DFT results

compound; system; method; result
gaseous RhCp(CO)(PF3); name: carbonyl(cyclopentadienyl)(trifluorophosphine)rhodium; ωB97M-V without VV10//ωB97X-D3(BJ); electric dipole moment 2.74 D
gaseous C12H26Br2N2Si (SMILES CC1C(C)N(C(C)(C)C)[Si](Br)(Br)N1C(C)(C)C); from the crystal with space group P21/c, 4 formula units per primitive cell, an ordered model of a disordered crystal; rev-vdW-DF2; "electric dipole moment 3.06 D; average Si-Br bond distance 2.259 Å; average Si-N bond distance 1.709 Å"